Calculated properties

initially clean Cu(111) surface with Br at a coverage of 4.6 × 10¹⁴ cm⁻², recoil ejection of Br from the surface, bromine at a depth of 0.01 Å from the slab's highest atom, attached through 3 Br–Cu bonds, recoiling perpendicularly outward, 0 K, 0.66 nm² cell | r²SCAN | mean length of its Br-Cu bonds to the surface (before the kick): 2.51 Å | Bader charge of the kicked Br (before the kick): -0.42 e | mean Bader charge of the Cu bonded to it (before the kick): 0.11 e